[r2SCAN+rVV10] clean Si0.5Ge0.5(001)-2×1, strained to the lattice of Si (−2.0%), reaction AsH3(g) → AsH2* + H* (dissociative adsorption; AsH2 goes to the Ge atom and H to the Si atom) at the two atoms of one dimer (bare Si and bare Ge), 2.36 nm² cell (remark: one random arrangement of the alloy): d(As–Ge) at the TS (bond formed) = 2.65 Å, d(H–Si) at the TS (bond formed) = 2.11 Å, R(As-H) in the transition-state geometry, bond broken = 1.87 Å, lower-bound estimate of the transition structure's imaginary frequency = 728 1/cm
[r2SCAN+rVV10] H-covered Ge(111), reaction AsH3(g) + H* → AsH2* + H2(g) (exchange with a surface group; the two bonds swap partners) at a surface Ge atom, surface cell area 1.25 nm²: d(As–Ge) at the TS (bond formed) = 3.05 Å, R(H-H) in the transition-state geometry, new bond = 0.90 Å, R(As-H) in the transition-state geometry, bond broken = 1.89 Å, R(Ge-H) in the transition-state geometry, bond broken = 1.94 Å, lower-bound estimate of the transition structure's imaginary frequency = 712 1/cm
[r2SCAN+rVV10] clean Ge(001)-(2×1) surface, reaction AsH3(g) → AsH2* + H* (dissociative adsorption; AsH2 goes to the Ge atom and H to the Sn atom) at the two atoms of one dimer (bare Ge and bare Sn), surface cell area 2.56 nm²: d(As–Ge) at the TS (bond formed) = 2.47 Å, d(H–Sn) at the TS (bond formed) = 2.10 Å, R(As-H) in the transition-state geometry, bond broken = 1.76 Å, lower-bound estimate of the transition structure's imaginary frequency = 806 1/cm
[r2SCAN+rVV10] clean Si₀.₇₅Ge₀.₂₅(001)-(2×1) surface, pseudomorphically strained to Si (−1.0% strain), reaction AsH3(g) → AsH2* + H* (dissociative adsorption) at the two atoms of one dimer (bare Ge and bare Ge), surface cell area 2.36 nm² (remark: one random arrangement of the alloy): d(As–Ge) at the TS (bond formed) = 2.47 Å, d(H–Ge) at the TS (bond formed) = 2.01 Å, R(As-H) in the transition-state geometry, bond broken = 1.70 Å, lower-bound estimate of the transition structure's imaginary frequency = 861 1/cm